DFT results

Crystal, Space group, Case, Theory, Result
TiNi3, Pm-3m, on the lattice of TiRh3, LDA, electronic DOS in a window of about ±0.2 eV centered on the Fermi energy 0.989 states/eV per atom; mean Fermi speed 1.206 10⁵ m/s; largest local magnetic moment (spin contribution) 0.000 μB
tetragonal PdNiLaAs2, I-4m2, under biaxial strain of +1.5% in the (110) plane, r2SCAN, electronic DOS in a window of about ±0.2 eV centered on the Fermi energy 0.396 states/eV per atom; strain energy 3.650 meV per atom; avg. in-plane stress (+ = tension) 2.019 GPa